[r2SCAN+rVV10] GeSiN2O (010) [Cm], 7.5 Å film: electron affinity = 4.6 eV
[HSE06@PBE] zinc blende gallium mononitride (110), 11.3 Å film: electron affinity = 4.0 eV; vs experiment: GaN (wurtzite, P63mc): electron affinity = 4.1 eV (298 K)